Simulation summary

Ge(100)(2×1) with 0.5 ML OH and 0.5 ML H paired on each dimer, with OH confined to one side of the row, surface Ge atom (bonded to O and 3 Ge; 1.7 Å below the surface's top heavy atom; one of 4 alike) by HSE06 ΔSCF on r2SCAN+rVV10 geometries (remark: a 3p hole stands in for the 3d one) -> Ge 3d5/2 BE (vs. E_vac, one-point calibration to experiment) 34.47 eV, ΔEB(Ge 3d5/2) relative to the substrate line 0.52 eV